Computed values

Calculations on cubic KMgRhH6 (F-43m, No. 216) with r2SCAN+SOC yield an atomic volume of 10.4 Å³/atom.
Calculations on cubic MnGa (P213, No. 198) with PET-OMat-S (machine-learned potential) yield a wavenumber of the lowest-lying optical phonon at the Brillouin zone centre (negative if imaginary) of 86.87 1/cm.